DFT results

With DFT (r2SCAN), we obtain for cubic MgAu2Al (space group Fm-3m, cubic) a volume per atom of 16.6 Å^3/atom.